[r2SCAN] Cs2F6InLi (R-3m): ρ_calc = 4.93 g/cm^3, energy above the convex hull of competing phases = 11 meV per atom, cohesive energy of the solid = 4.07 eV atom⁻¹
[r2SCAN] Au2Cs3CuSb2 (C2/m): ρ_calc = 6.23 g/cm^3, energy above the convex hull of competing phases = 38 meV per atom, cohesive energy of the solid = 2.73 eV atom⁻¹
[r2SCAN] Ni2Np (Fd-3m): ρ_calc = 13.18 g/cm^3, energy above the convex hull of competing phases = -42 meV per atom, cohesive energy of the solid = 4.86 eV atom⁻¹, DOS(E_F) = 0.49 per eV per atom
[PBE] Cu3LaO4 (Pm-3n): ρ_calc = 6.72 g/cm^3, energy above the convex hull of competing phases = 54 meV per atom, cohesive energy of the solid = 4.80 eV atom⁻¹, DOS(E_F) = 0.47 per eV per atom
[r2SCAN] K2PdTe2 (Immm): ρ_calc = 4.45 g/cm^3, energy above the convex hull of competing phases = -32 meV per atom, cohesive energy of the solid = 3.02 eV atom⁻¹
[PBE] LiSc2Al3 (P63/mmc): ρ_calc = 2.71 g/cm^3, energy above the convex hull of competing phases = 16 meV per atom, cohesive energy of the solid = 3.73 eV atom⁻¹, DOS(E_F) = 0.62 per eV per atom
[r2SCAN+D4] HfMoO7Te (R3): ρ_calc = 4.64 g/cm^3, energy above the convex hull of competing phases = 44 meV per atom
[PBE] CaCuBi (P63/mmc): ρ_calc = 6.81 g/cm^3, energy above the convex hull of competing phases = 43 meV per atom, cohesive energy of the solid = 3.14 eV atom⁻¹, DOS(E_F) = 0.06 per eV per atom
[r2SCAN+U] BaMnO6Tc2 (Pmc21): ρ_calc = 6.63 g/cm^3, energy above the convex hull of competing phases = 116 meV per atom
[r2SCAN] Ge6LaY2 (Immm): ρ_calc = 6.25 g/cm^3, energy above the convex hull of competing phases = 44 meV per atom, cohesive energy of the solid = 4.61 eV atom⁻¹, DOS(E_F) = 0.37 per eV per atom
[r2SCAN] As3Co4S5 (R3): ρ_calc = 6.03 g/cm^3, energy above the convex hull of competing phases = 40 meV per atom, cohesive energy of the solid = 3.96 eV atom⁻¹, DOS(E_F) = 0.28 per eV per atom
[r2SCAN] GaRh4SbTi2 (P4/mmm): ρ_calc = 9.80 g/cm^3, energy above the convex hull of competing phases = 55 meV per atom, cohesive energy of the solid = 5.39 eV atom⁻¹, DOS(E_F) = 0.49 per eV per atom
[r2SCAN+rVV10] ClISc (C2/m): ρ_calc = 4.11 g/cm^3, energy above the convex hull of competing phases = 1 meV per atom, cohesive energy of the solid = 4.12 eV atom⁻¹
[r2SCAN] AsCa5Sb3 (P63/mcm): ρ_calc = 4.03 g/cm^3, energy above the convex hull of competing phases = 72 meV per atom, cohesive energy of the solid = 3.48 eV atom⁻¹, DOS(E_F) = 0.45 per eV per atom
[r2SCAN] EuIn2Ni (Cmcm): ρ_calc = 8.27 g/cm^3, energy above the convex hull of competing phases = 30 meV per atom, cohesive energy of the solid = 3.36 eV atom⁻¹, DOS(E_F) = 0.71 per eV per atom
[r2SCAN+rVV10] C2F3Sb (Pm): ρ_calc = 4.10 g/cm^3, energy above the convex hull of competing phases = 27 meV per atom, cohesive energy of the solid = 5.13 eV atom⁻¹
[r2SCAN] Al4CO4 (Cmc21): ρ_calc = 2.74 g/cm^3, energy above the convex hull of competing phases = 37 meV per atom, cohesive energy of the solid = 6.18 eV atom⁻¹
[PBE] AgBrCl4 (C2221): ρ_calc = 2.31 g/cm^3, energy above the convex hull of competing phases = 55 meV per atom, cohesive energy of the solid = 1.77 eV atom⁻¹
[r2SCAN+rVV10] Cl6K2Ni (Fm-3m): ρ_calc = 2.75 g/cm^3, cohesive energy of the solid = 3.10 eV atom⁻¹
[r2SCAN+rVV10] RhAsTe (P213): ρ_calc = 8.59 g/cm^3, energy above the convex hull of competing phases = -44 meV per atom, cohesive energy of the solid = 4.37 eV atom⁻¹ [experiment: RhAsTe (pyrite-type derivative): density = 8.66 g/cm³ (298 K, X-ray density)]
[r2SCAN] Th2Pt2In (P4/mbm): ρ_calc = 13.34 g/cm^3, energy above the convex hull of competing phases = -29 meV per atom, cohesive energy of the solid = 6.33 eV atom⁻¹, DOS(E_F) = 0.63 per eV per atom
[r2SCAN] Zr2In (P63/mmc): ρ_calc = 7.35 g/cm^3, energy above the convex hull of competing phases = 9 meV per atom, cohesive energy of the solid = 4.93 eV atom⁻¹, DOS(E_F) = 1.06 per eV per atom
[r2SCAN+U] AlCoLaO6Y (P21): ρ_calc = 6.41 g/cm^3
[PBE] RbMnTe2 (I-4m2): ρ_calc = 4.62 g/cm^3, energy above the convex hull of competing phases = 130 meV per atom, cohesive energy of the solid = 2.83 eV atom⁻¹, DOS(E_F) = 0.42 per eV per atom
[r2SCAN+rVV10] PbS2Sn (Pmc21): ρ_calc = 6.42 g/cm^3, energy above the convex hull of competing phases = -2 meV per atom, cohesive energy of the solid = 3.78 eV atom⁻¹ [experiment: PbS2Sn (teallite, Pnma): density = 6.36 g/cm³ (measured on mineral)]
[r2SCAN] NaAl(SO4)2 (C2/m): ρ_calc = 2.89 g/cm^3, energy above the convex hull of competing phases = -5 meV per atom, cohesive energy of the solid = 4.79 eV atom⁻¹ [experiment: density = 2.85 g/cm³ (monoclinic)]
[r2SCAN] Fe2LiMn3S6 (C2): ρ_calc = 3.25 g/cm^3, cohesive energy of the solid = 4.15 eV atom⁻¹, DOS(E_F) = 0.20 per eV per atom
[r2SCAN] lithium metaplumbate (Li2PbO3) (C2/c): ρ_calc = 6.98 g/cm^3, energy above the convex hull of competing phases = -36 meV per atom, cohesive energy of the solid = 4.00 eV atom⁻¹
[r2SCAN+rVV10] Ag2Br6Ti (C2): ρ_calc = 4.87 g/cm^3, energy above the convex hull of competing phases = 51 meV per atom, cohesive energy of the solid = 3.10 eV atom⁻¹
[r2SCAN+U] Rb2ZrF6 (Fm-3m): ρ_calc = 3.65 g/cm^3, energy above the convex hull of competing phases = 58 meV per atom
[r2SCAN] B2LaN3 (P21): ρ_calc = 4.54 g/cm^3, cohesive energy of the solid = 6.54 eV atom⁻¹
[r2SCAN+rVV10] BaSrHg2O4 (P-3m1): ρ_calc = 6.65 g/cm^3, energy above the convex hull of competing phases = 13 meV per atom, cohesive energy of the solid = 3.95 eV atom⁻¹